Simulation summary

HSE06 with spin-orbit coupling, on the junction's k-mesh gives chalcopyrite BeSiP2 a theoretical band gap of the junction material with spin-orbit coupling of 1.83 eV.
HSE06 with spin-orbit coupling, on the junction's k-mesh predicts that Ca2ZnN2 [I4/mmm, tetragonal] has a theoretical band gap of the junction material with spin-orbit coupling of 1.63 eV.
HSE06 with spin-orbit coupling, on the junction's k-mesh predicts that LiSi2P3 [Cmc21, orthorhombic] (plane: (0 0 1), donors: 10, acceptors: 10, bias: 0.3, permittivity: 2.9) has a theoretical band gap of the junction material with spin-orbit coupling of 2.11 eV.
HSE06 with spin-orbit coupling, on the junction's k-mesh predicts that defect chalcopyrite ZnGa2S4 [I-4, tetragonal] has a theoretical band gap of the junction material with spin-orbit coupling of 3.57 eV.
HSE06 with spin-orbit coupling, on the junction's k-mesh predicts that chalcopyrite MgSiAs2 has a theoretical band gap of the junction material with spin-orbit coupling of 1.76 eV.